First-principles data

bare Ru(0001), reaction NiCp2 → Ni(C5H5)* + C5H5* (NiCp2 = bis(cyclopentadienyl)nickel) at a full inhibitor layer of aniline (bound by aniline → C6H6N* + ½ H2; 1.9 per nm²), less one molecule per cell,, 1.57 nm² cell / optB88-vdW//r²SCAN+rVV10 (remark: not checked against measurements) / reaction energy to the adsorbed products, relative to the separated reactants: -3.98 eV
aminated m-HfO2(001) slab carrying bridge-bonded NH2 (3.8 nm⁻²) and bridge-bonded OH (3.8 nm⁻²), reaction [C6H6N]* + MoO2Cl2 → Cl* + [C6H6N]MoO2Cl at a full inhibitor layer of aniline (bound by aniline + NH2* → C6H6N* + NH3; 3.8 per nm²), 1.06 nm² cell, gas at 10 Pa / transition-state theory on HSE06-D3(BJ)//r²SCAN+rVV10 (remark: not checked against measurements; an unconfirmed saddle; the slab has a lower form; with estimated vibrations) / log10 of the net turnover frequency in s⁻¹ at 250 °C, neglecting competing reactions: -6.5 / log10 of the net turnover frequency in s⁻¹ at 400 °C, neglecting competing reactions: -5.3 / log10 of the net turnover frequency in s⁻¹ at 550 °C, neglecting competing reactions: -4.4
pristine TiN(100), reaction Mo(CO)6 → Mo(CO)5* + CO* at a full inhibitor layer of butanal (bound by butanal → C4H7O* + ½ H2; 5.6 per nm²), less one molecule per cell,, 1.78 nm² cell, gas at 10 Pa / transition-state theory on rev-vdW-DF2//r²SCAN+rVV10 (remark: not checked against measurements; other bonds change too; the inhibitors move aside, over an unknown barrier; with estimated vibrations) / base-10 logarithm of the unimolecular rate constant from the adsorbed state in s⁻¹ at 250 °C: -6.9
hydroxylated (0001) surface of hexagonal La2O3 with 10.0 OH groups per nm², bis(ethylcyclopentadienyl)ruthenium adsorbed on a full inhibitor layer of aniline (bound by aniline + OH* → C6H6N* + H2O; 3.3 per nm²), less one molecule per cell,, 1.20 nm² cell / transition-state theory on r²SCAN+rVV10 (remark: not checked against measurements; the slab has a lower form; the surface has many forms, and lower ones may exist; with estimated vibrations) / Arrhenius parameter Ea of molecular desorption at 250 °C: 0.83 eV / log10 of the pre-exponential factor for molecular desorption in s⁻¹ at 250 °C: 18.2 / log10 of the molecular desorption rate constant in s⁻¹ at 150 °C: 8.3 / log10 of the molecular desorption rate constant in s⁻¹ at 250 °C: 10.2 / log10 of the molecular desorption rate constant in s⁻¹ at 350 °C: 11.5
Cu2O(100) with 5.6 bridging OH per nm² (a model of copper's native oxide), carrying the product of O-H* + RuCpEt(CO)2 → O-RuEt(CO)2* + CpH, H2 adsorbed, 1.43 nm² cell / r²SCAN+rVV10 (remark: the precursor's own reaction is doubtful) / change in the cell's dipole moment on adsorption (positive if its positive end points outward): 0.06 e Å / zero-point correction to the adsorption energy, ΔE_ZPE: 0.05 eV / harmonic entropy change of adsorption, ΔS_ads(250 °C, 1 bar): -71 J/(mol K)
bare Co(0001), reaction Ru(tmm)(CO)3 → C7H5O3Ru* + H* (by C-H scission; Ru(tmm)(CO)3 = tricarbonyl(trimethylenemethane)ruthenium) at a full inhibitor layer of butanal (bound by butanal → C4H7O* + ½ H2; 6.1 per nm²), less one molecule per cell,, 1.47 nm² cell, gas at 10 Pa / transition-state theory on r²SCAN+rVV10 (remark: not checked against measurements; an unconfirmed saddle; the inhibitors move aside, over an unknown barrier; the reference layer relaxed to a lower form; the top may be a constrained point on the way into the layer; with estimated vibrations) / Arrhenius activation energy for reaction from the adsorbed state (250 °C): 1.52 eV / log10 of the pre-exponential factor for the reaction from the adsorbed state in s⁻¹ at 250 °C: 12.2 / base-10 logarithm of the unimolecular rate constant from the adsorbed state in s⁻¹ at 250 °C: -2.4 / log10 kr (reverse reaction, kr in s⁻¹) at 250 °C: 8.1 / log10 of the reaction probability at 250 °C: -17.4
methylated amorphous SiO2 with 2.8 Si-CH3/nm² and 1.4 OH/nm² (model of SiOCH), reaction O-H* + Ru(EtCp)(dmpd) → O-Ru(EtCp)* + Hdmpd (Ru(EtCp)(dmpd) = (2,4-dimethylpentadienyl)(ethylcyclopentadienyl)ruthenium) at a full inhibitor layer of bis(dimethylamino)dimethylsilane (bound by SiMe2(NMe2)2 + H* → SiC4H12N* + C2H7N; 0.7 per nm²), 1.45 nm² cell / optB88-vdW//r²SCAN+rVV10 (remark: not checked against measurements; a spectator ligand has slipped on or left its metal; one patch of a glass that a learned potential made; the slab may have a lower form; the top may be a constrained point on the way into the layer) / TS energy relative to separated reactants: 0.68 eV / ETS(inhibited) − ETS(uninhibited), each at its best site: 0.56 eV
Si0.5Ge0.5(100) carrying OH on the Si and H on the Ge of each dimer, alternately on either side of the row, MoO2Cl2 adsorbed on a full inhibitor layer of (dimethylamino)trimethylsilane (bound by SiMe3(NMe2) + H* → SiC3H9* + C2H7N; 3.3 per nm²), 1.22 nm² cell / HSE06-D3(BJ)//r²SCAN+rVV10 (remark: not checked against measurements; one random arrangement of the alloy) / molecular adsorption energy (negative if bound): -0.47 eV
clean W(110), reaction [C8H17S]* + Hf(NMe2)4 → NMe2* + [C8H17S]Hf(NMe2)3 (Hf(NMe2)4 = tetrakis(dimethylamido)hafnium) at a full inhibitor layer of 1-octanethiol (bound by OctSH → C8H17S* + ½ H2; 6.1 per nm²), 1.48 nm² cell, gas at 10 Pa / transition-state theory on rev-vdW-DF2//r²SCAN+rVV10 (remark: not checked against measurements; an inhibitor lifts off the surface, over an unknown barrier; from a constrained structure, not a true saddle; the final products' energy is unknown; with estimated vibrations) / log10 of the net turnover frequency in s⁻¹ at 150 °C, neglecting competing reactions: -130.1 / log10 of the net turnover frequency in s⁻¹ at 250 °C, neglecting competing reactions: -106.5 / log10 of the net turnover frequency in s⁻¹ at 350 °C, neglecting competing reactions: -90.5
AlN(0001), with NH2 on three in four of the top Al atoms and NH3 on the rest, carrying the product of N-H* + Ru(EtCp)(dmpd) → N-Ru(EtCp)* + Hdmpd, H2 adsorbed, 1.00 nm² cell / rev-vdW-DF2//r²SCAN+rVV10 (remark: not checked against measurements; the polar slab has an unscreened field; the precursor's own reaction is doubtful) / molecular adsorption energy (negative if bound): -0.13 eV
a-Si3N4 surface at coverages of 4.3 nm⁻² for F and 4.3 nm⁻² for NH, reaction Hf(MeCp)2Me(OMe) → Hf(MeCp)2(OMe)* + Me* (opening one of the surface's Si-N bonds; Hf(MeCp)2Me(OMe) = methoxo(methyl)bis(methylcyclopentadienyl)hafnium), 1.16 nm² cell / optB88-vdW//r²SCAN+rVV10 (remark: not checked against measurements; its edge-sharing tetrahedra may be unusually reactive; one patch of a glass that a learned potential made; the slab has a lower form) / reaction energy to the adsorbed products, relative to the separated reactants: -1.51 eV
dimerized Ge(100)-(2×1) surface saturated with one H atom per dimer atom, reaction Ge-H* + HfCl4 → Ge-Cl* + HfHCl3, 1.28 nm² cell / ωB97M-V//r²SCAN+rVV10 (remark: r2SCAN+rVV10 missed its lab check on barriers) / activation barrier from the adsorbed state: 1.38 eV / TS energy relative to separated reactants: 0.71 eV